First-principles data

a shorted capacitor of tetragonal (P4mm) KNbO3 (001) between NbO2-ended SrNbO3(001) electrodes, 17 cation planes thick, ending in KO, cubic perovskite SrNbO3 strained to fit the film, abrupt single-domain model, polarity named as it started, at the interface that the polarization points toward by r2SCAN+rVV10 (remark: not checked against measurements; the film lost most of its polarization as it relaxed) → interfacial K–Nb contact density (K in the film, Nb in the electrode) 25.4 per nm², shortest K(film)–Nb(electrode) distance 3.47 Å, interatomic distance averaged over K(film)···Nb(electrode) contacts 3.47 Å, interfacial K–Sr contact density (K in the film, Sr in the electrode) 6.3 per nm², shortest K(film)–Sr(electrode) distance 4.05 Å, interatomic distance averaged over K(film)···Sr(electrode) contacts 4.05 Å